compound; space group; system; method; remark; electron affinity [eV]; experimental value
Ge6SiC; No. 160; (11-20) surface plane, 9.5 Å film; HISS; doubtful: this k-mesh is coarse for a metal; 4.59; -
Mg5CaAs4; No. 164; (11-20) surface plane, 8.6 Å film; r2SCAN+D4; -; 3.11; -
ordered GaTe0.5S0.5; -; point defect V_S^0 in a sheet, 48-atom cell; HSE06; doubtful; 3.91; -
Zn2Cd2KAs3; No. 166; (11-20) surface plane, 6.3 Å film; HSE12; -; 3.42; -
Rb2NaRhCl6; P-3m1; (10-10) surface, 12.0 Å film; LDA; -; 3.65; -
CdInSbSe; -; (11-20) film, about 9 Å thick (on the ordered crystal's own axes), with As for the outermost Sb; PBEsol; -; 4.21; -
zinc diarsenide (ZnAs2); No. 14; (001) surface plane, 11.7 Å film; optB88-vdW; -; 4.83; -
W2SrBaO8; No. 119; (100) surface plane, 3.9 Å film; r2SCAN+rVV10; -; 2.10; -
GaInSTe; No. 164; free-standing 2D crystal, 2 layers; LDA; -; 4.83; -
Zn4HgSTe4; No. 44; (100) surface plane, 8.5 Å film; HSE06; -; 3.49; -
aluminium antimonide (AlSb); No. 136; (110) surface plane, 13.3 Å film; HISS+SOC; -; 4.15; AlSb (F-43m): electron affinity 3.65 eV (single crystal, (110) face, photoelectric threshold minus gap)
CrYLaN4; No. 11; (110) surface plane, 7.6 Å film; r2SCAN; -; 2.33; -
Cd2Mg2KAs3; No. 166; (11-20) surface plane, 4.4 Å film; HSE06; -; 2.72; -
NiMg2O3; No. 164; (11-20) surface plane, 6.0 Å film; r2SCAN; -; 3.37; -
CsBr2; I4/mmm; (110) surface, 13.8 Å film; r2SCAN; -; 3.64; -
ordered Mg0.4Cd0.6S; No. 119; (100) surface plane, 6.1 Å film; r2SCAN; -; 3.62; -